compound & space group & system & measured & functional & bulk modulus [GPa] \\
\hline
wurtzite InP & - & - & InP (cubic, F-43m): bulk modulus = 71 GPa & vdW-DF-C09 & 64 \\
bcc Nb & - & - & bulk modulus = 170.2 GPa (298 K, isothermal) & PBE & 176 \\
W2MoO9 & Cmmm & - & - & PET-OMAD-S (machine-learned potential) & 173 \\
Al6Se7 & P21/m & - & - & PET-OMAD-S (machine-learned potential) & 48 \\
SnSi5 & P3m1 & lattice parameters set to GeSi5 values & - & GFN1-xTB (tight binding) & 100 \\
Ga2PAs & R3m & lattice parameters set to In2PAs values & - & PET-OMat-S+D3(BJ) (machine-learned potential) & 19 \\
Fe3Co2Pt & P-3m1 & - & - & EAM (force field) & 229 \\
InGaS2 & P-6m2 & - & - & PET-OMat-S+D3(BJ) (machine-learned potential) & 33 \\